{"formula": "ordered Cd₀.₅Zn₀.₅Te", "sg": "P3m1", "case": "+1.5% biaxial strain in the (0001) plane", "xc": "DFT-PBE", "relative change in the (0001) interplanar spacing [%]": -0.879}
{"formula": "Hf2Zr2C3N", "sg": "R-3m", "case": "-2.4% biaxial strain in the (0001) plane", "xc": "DFT-PBEsol", "relative change in the (0001) interplanar spacing [%]": 1.337}
{"formula": "ordered LiTa₀.₅Nb₀.₅O₃", "sg": "R3", "case": "+1.5% biaxial strain in the (0001) plane", "xc": "DFT-PBE", "relative change in the (0001) interplanar spacing [%]": -0.814}
{"formula": "HgZnS2", "sg": "R3m", "case": "+1% biaxial strain in the (0001) plane", "xc": "DFT-PBE", "relative change in the (0001) interplanar spacing [%]": -0.693}
{"formula": "In2Ga2Sb3P", "sg": "R3m", "case": "-1% biaxial strain in the (0001) plane", "xc": "DFT-PBE", "relative change in the (0001) interplanar spacing [%]": 0.509}
{"formula": "t-PtBi₂", "case": "-2% biaxial strain in the (0001) plane", "xc": "DFT-PBE", "relative change in the (0001) interplanar spacing [%]": 2.637}
{"formula": "α-GaPO4", "sg": "P3121", "case": "-0.75% biaxial strain in the (0001) plane", "xc": "DFT-PBE", "relative change in the (0001) interplanar spacing [%]": 0.379}
{"formula": "magnesium scandium carbide (MgSc₂C₂)", "sg": "P-6m2", "case": "+1% biaxial strain in the (0001) plane", "xc": "DFT-PBE", "relative change in the (0001) interplanar spacing [%]": -0.239}
{"formula": "ordered W₀.₅Mo₀.₅Se₂", "sg": "P-3m1", "case": "+4.5% biaxial strain in the (0001) plane", "xc": "PBE+D3(BJ)", "relative change in the (0001) interplanar spacing [%]": -1.673}
{"formula": "Y3Sc2Al2N7", "sg": "R3m", "case": "-1% biaxial strain in the (0001) plane", "xc": "DFT-PBE", "relative change in the (0001) interplanar spacing [%]": 0.433}
{"formula": "NbWSSe₃", "sg": "P3m1", "case": "+1% biaxial strain in the (0001) plane", "xc": "PBE+D3(BJ)", "relative change in the (0001) interplanar spacing [%]": -0.311}
{"formula": "ordered Ge₁.₅Si₁.₅N₄", "sg": "P-6", "case": "-1.5% biaxial strain in the (0001) plane", "xc": "DFT-PBEsol", "relative change in the (0001) interplanar spacing [%]": 0.690}
{"formula": "gallium aluminum phosphide (Ga₂AlP₃)", "sg": "P3m1", "case": "-1.2% biaxial strain in the (0001) plane", "xc": "DFT-PBEsol", "relative change in the (0001) interplanar spacing [%]": 0.604}
{"formula": "Ru-Rh compound Ru₉Rh", "sg": "P-6m2", "case": "-1% biaxial strain in the (0001) plane", "xc": "DFT (r2SCAN)", "relative change in the (0001) interplanar spacing [%]": 0.571}
{"formula": "ordered Ge₀.₆Si₀.₄", "sg": "R-3m", "case": "-2.4% biaxial strain in the (0001) plane", "xc": "DFT-PBEsol", "relative change in the (0001) interplanar spacing [%]": 1.010}
{"formula": "ordered GaSe₀.₈₇₅S₀.₁₂₅", "sg": "P3m1", "case": "+0.5% biaxial strain in the (0001) plane", "xc": "PBE+D3(BJ)", "relative change in the (0001) interplanar spacing [%]": -0.317}
{"formula": "η-Hf₃N₂", "sg": "R-3m", "case": "-2% biaxial strain in the (0001) plane", "xc": "DFT (r2SCAN)", "relative change in the (0001) interplanar spacing [%]": 1.218}
{"formula": "iron tin germanide (Fe₃SnGe)", "sg": "R3m", "case": "-2.25% biaxial strain in the (0001) plane", "xc": "DFT-PBE", "relative change in the (0001) interplanar spacing [%]": 1.296}
{"formula": "cesium oxide (Cs₂O)", "sg": "R-3m", "case": "-2% biaxial strain in the (0001) plane", "xc": "DFT-PBE", "relative change in the (0001) interplanar spacing [%]": 1.399}
{"formula": "Ta2VN3", "sg": "P-6", "case": "-1.5% biaxial strain in the (0001) plane", "xc": "DFT (LDA)", "relative change in the (0001) interplanar spacing [%]": 0.721}
{"formula": "AgAlTe2", "sg": "P-3m1", "case": "+1.5% biaxial strain in the (0001) plane", "xc": "DFT-PBE", "relative change in the (0001) interplanar spacing [%]": -1.463}
{"formula": "Cr₅FeSe₃Te₃", "sg": "P3m1", "case": "-1.5% biaxial strain in the (0001) plane", "xc": "DFT-PBEsol", "relative change in the (0001) interplanar spacing [%]": 1.347}
{"formula": "Ni-Cu compound NiCu", "sg": "P-6m2", "case": "-3% biaxial strain in the (0001) plane", "xc": "DFT-PBEsol", "remark": "doubtful", "relative change in the (0001) interplanar spacing [%]": 1.978}
{"formula": "tungsten molybdenum nitride (WMo₂N₃)", "sg": "P-3m1", "case": "+1% biaxial strain in the (0001) plane", "xc": "DFT-PBEsol", "relative change in the (0001) interplanar spacing [%]": -0.574}